Simulation summary

Sn₃Ni on HfO₂ by r2SCAN (remark: a learned potential made the glass) -> vacuum work function of the separated metal slab 4.316 eV, unrelaxed work of separation 0.482 J/m²